Computed values

## otherwise adsorbate-free Si(001)-2×1 at −3.0% in-plane strain, reaction GeH3* → GeH2* + H* (decomposition of an adsorbed fragment; the group's H moves to a surface Si atom that is two bonds from its site, and its Ge atom bonds to a surface Si atom that is bonded to its site) at the two atoms of one dimer (Si-GeH3 and Si-H), 2.22 nm² cell
r2SCAN+rVV10 results
remark: a bare dimer is flat rather than buckled in some state; a state with two lone dangling bonds may have a lower, spin-polarized form
ZPE correction to the reaction energy: 0.01 eV